Computed values

- cubic BTO (space group No. 221): PW91 effective mass of electrons 0.58 m₀; vs measured: BaTiO3 (P4mm): electron mass 6.5 m_e (n-type)
- BiSbO4 (space group P21/c), -3% biaxial strain in the (001) plane: PBEsol effective mass of electrons 0.43 m₀
- Pb3W2O9 (space group No. 167): LDA effective mass of electrons 1.62 m₀
- ZnN4H8Br2 (space group No. 12), ε_biax = +1% in the (001) plane: r2SCAN effective mass of electrons 0.59 m₀
- Sr2TiHfO6 (space group I4/m): r2SCAN (remark: doubtful) effective mass of electrons 0.82 m₀
- ordered Ga1.5Al1.5Sb1.5As0.5Bi (space group No. 8), at 6 GPa: PBE (remark: doubtful) effective mass of electrons 0.15 m₀
- NaBiTe2 (space group No. 43): PBE effective mass of electrons 0.21 m₀
- Hf2ZrTiO8 (space group P-42m): PBEsol (remark: doubtful) effective mass of electrons 1.96 m₀
- ordered Zr0.25Ti0.75O2 (space group No. 10): PBE (remark: doubtful) effective mass of electrons 0.88 m₀
- aluminum arsenide (AlAs), uniaxial [111] strain of +1.5%: PBE effective mass of electrons 0.33 m₀; vs measured: unstrained AlAs (zinc blende, F-43m): electron mass 0.71 m_e (density-of-states)
- ordered Sn0.5Si0.5O2 (space group No. 7), uniaxial [010] strain of +1%: PBEsol effective mass of electrons 0.58 m₀
- antifluorite potassium selenide, ε_biax = +3% in the (001) plane, all other strains zero: LDA effective mass of electrons 0.30 m₀
- bayerite H3AlO3 (space group No. 14), ε_biax = -3% in the (100) plane: PBE+D3(BJ) effective mass of electrons 0.44 m₀
- AlB3N3P (space group No. 25): GFN1-xTB (tight binding) effective mass of electrons 0.72 m₀
- K2SnBrClI4 (space group No. 107): r2SCAN effective mass of electrons 0.29 m₀
- Pb3Si3N8 (space group No. 146), constrained to the Ge3Si3N8 lattice: PBEsol effective mass of electrons 0.20 m₀
- ZnSnO2 (space group No. 99): LDA effective mass of electrons 0.34 m₀
- ordered In0.5Ga0.5S (space group No. 187), uniaxial [1-100] strain of -2.25%, laterally clamped: PBE+D3(BJ) effective mass of electrons 0.17 m₀
- lithium scandate (LiScO2) (space group No. 194): vdW-DF-C09 effective mass of electrons 0.56 m₀
- CrAlO2Cl2 (space group Pmm2), +1.5% uniaxial strain along [010]: SCAN (remark: doubtful) effective mass of electrons 1.60 m₀
- In2AlN3 (space group No. 119): PW91 effective mass of electrons 0.08 m₀
- GaBAsSb (space group No. 160): LDA effective mass of electrons 0.29 m₀
- GaY3N4 (space group No. 6): r2SCAN effective mass of electrons 0.34 m₀
- scandium aluminate (ScAlO3) (space group No. 155): optB88-vdW (remark: doubtful) effective mass of electrons 1.88 m₀
- gallium(II) telluride (GaTe), nanosheet: r2SCAN effective mass of electrons 0.27 m₀
- lithium disilicate (Li2Si2O5) (space group No. 37), ε_biax = +3% in the (001) plane: GLLB-SC effective mass of electrons 0.60 m₀
- BaPbZr2O6 (space group No. 25), uniaxial [100] strain of -3.6%: LDA effective mass of electrons 0.68 m₀
- MoSSe (space group No. 156), ε_biax = +1.5% in the (0001) plane: LDA effective mass of electrons 0.59 m₀
- ordered As2Se1.5S1.5, nanosheet: PBEsol effective mass of electrons 0.90 m₀
- KScZr2O6 (space group No. 25), at 6 GPa: PBEsol effective mass of electrons 0.72 m₀
- ordered In0.2Al0.8P0.6As0.4 (space group No. 160), ε_biax = +1.6% in the (0001) plane: PBE effective mass of electrons 0.36 m₀
- ordered Hf0.5Ti0.5GeO4 (space group No. 25), uniaxial [010] strain of +1%: PBE+D3(BJ) effective mass of electrons 0.39 m₀